Computed values

With PET-OMat-S (machine-learned potential), we obtain for TaCu [R-3m, rhombohedral] a G_VRH of 28.06 GPa, a polycrystalline Young's modulus (Hill) of 79.65 GPa, a relative total energy (P63/mmc phase taken as zero) of -356.9 meV per atom, a VRH Poisson's ratio of 0.419, a longitudinal sound velocity v_l (polycrystalline) of 3.935 km/s and a transverse elastic wave velocity in the polycrystal of 1.468 km/s. Calculations on GaAlP2 [P3m1, trigonal] with PBE yield a G_VRH of 48.41 GPa, a polycrystalline Young's modulus (Hill) of 120.5 GPa, an elastic constant C11 of 149.9 GPa, an elastic constant C12 of 49.46 GPa and an elastic constant C13 of 34.40 GPa. Calculations on Nb2TiHfO8 [Pmmm] with PET-OMat-S (machine-learned potential) yield a G_VRH of 79.87 GPa and a polycrystalline Young's modulus (Hill) of 212.8 GPa. Calculations on Cd2AsI [R3m, rhombohedral] with optB88-vdW (remark: doubtful) yield a G_VRH of 8.59 GPa, a polycrystalline Young's modulus (Hill) of 23.43 GPa, an elastic constant C11 of 58.57 GPa, an elastic constant C12 of 36.98 GPa, an elastic constant C13 of 11.91 GPa and an elastic constant C33 of 37.59 GPa. Calculations on In2AlP2As [I-4m2] with MACE-MPA-0 (machine-learned potential) yield a G_VRH of 30.49 GPa, a polycrystalline Young's modulus (Hill) of 80.11 GPa, an elastic constant C11 of 122.7 GPa, an elastic constant C12 of 33.19 GPa, an elastic constant C13 of 58.38 GPa and an elastic constant C33 of 100.1 GPa. Calculations on In5As2Sb3 [R3m] with PET-OMAD-S (machine-learned potential) yield a G_VRH of 20.90 GPa, a polycrystalline Young's modulus (Hill) of 54.44 GPa, an elastic constant C11 of 77.72 GPa, an elastic constant C12 of 30.77 GPa, an elastic constant C13 of 28.48 GPa and an elastic constant C33 of 81.82 GPa. Calculations on Ga3PAsSb [P3m1, trigonal] with r2SCAN yield a G_VRH of 42.47 GPa, a polycrystalline Young's modulus (Hill) of 105.2 GPa, an elastic constant C11 of 128.0 GPa, an elastic constant C12 of 39.98 GPa, an elastic constant C13 of 31.30 GPa and an elastic constant C33 of 142.5 GPa. With MACE-MPA-0 (machine-learned potential), we obtain for Ba2PbSnO6 [P4/mmm, tetragonal] a G_VRH of 65.27 GPa, a polycrystalline Young's modulus (Hill) of 164.3 GPa, an elastic constant C11 of 214.6 GPa, an elastic constant C12 of 66.40 GPa, an elastic constant C13 of 61.43 GPa and an elastic constant C33 of 212.1 GPa. Calculations on MnB2VO6 [R-3, rhombohedral] with MACE-MPA-0 (machine-learned potential) yield a G_VRH of 57.28 GPa, a polycrystalline Young's modulus (Hill) of 150.6 GPa, an elastic constant C11 of 276.3 GPa, an elastic constant C12 of 118.2 GPa, an elastic constant C13 of 75.39 GPa and an elastic constant C33 of 172.9 GPa. Calculations on PbSnMoO6 [P312] with SevenNet-0 (machine-learned potential) yield a G_VRH of 28.18 GPa, a polycrystalline Young's modulus (Hill) of 75.37 GPa, an elastic constant C11 of 161.4 GPa, an elastic constant C12 of 94.94 GPa, an elastic constant C13 of 51.29 GPa and an elastic constant C33 of 70.67 GPa. With PET-OMat-S (machine-learned potential), we obtain for WTeO6 [P4mm] (remark: doubtful) a G_VRH of 145.2 GPa, a polycrystalline Young's modulus (Hill) of 350.5 GPa, an elastic constant C11 of 453.5 GPa, an elastic constant C12 of 196.1 GPa, an elastic constant C13 of -17.80 GPa and an elastic constant C33 of 568.3 GPa. With PBEsol, we obtain for BAlN2 [P-4m2, tetragonal] a G_VRH of 178.4 GPa, a polycrystalline Young's modulus (Hill) of 438.2 GPa, an elastic constant C11 of 565.1 GPa, an elastic constant C12 of 42.66 GPa and an elastic constant C13 of 173.2 GPa. With PET-OMAD-S+D3(BJ) (machine-learned potential), we obtain for Cd2ZnSe3 [Imm2, orthorhombic] a G_VRH of 17.75 GPa, a polycrystalline Young's modulus (Hill) of 48.41 GPa, a VRH Poisson's ratio of 0.363, a longitudinal sound velocity v_l (polycrystalline) of 3.785 km/s, a transverse elastic wave velocity in the polycrystal of 1.753 km/s and a Debye temperature from elastic wave velocities of 200.3 K. Calculations on AlBP2 [P3m1, trigonal] with PBE yield a G_VRH of 71.24 GPa, a polycrystalline Young's modulus (Hill) of 173.5 GPa, an elastic constant C11 of 192.5 GPa, an elastic constant C12 of 45.17 GPa and an elastic constant C13 of 42.70 GPa. Calculations on MgCdZnTe3 [P3m1] with PET-OMAD-S+D3(BJ) (machine-learned potential) yield a G_VRH of 13.97 GPa, a polycrystalline Young's modulus (Hill) of 37.96 GPa, an elastic constant C11 of 66.52 GPa, an elastic constant C12 of 34.36 GPa, an elastic constant C13 of 31.07 GPa and an elastic constant C33 of 76.01 GPa. Measurements on ZrO2 (P42/nmc) find a Young's modulus of 210 GPa (tetragonal, ceramic, Y2O3-stabilised (Y-TZP)). Measurements on ZrO2 (monoclinic, P21/c) find a shear modulus of 96.5 GPa. Calculations on ZrO2 [P42/nmc] with PET-OMAD-S (machine-learned potential) yield a G_VRH of 80.47 GPa, a polycrystalline Young's modulus (Hill) of 210.5 GPa, an elastic constant C11 of 362.0 GPa, an elastic constant C12 of 207.0 GPa, an elastic constant C13 of 64.38 GPa and an elastic constant C33 of 296.7 GPa.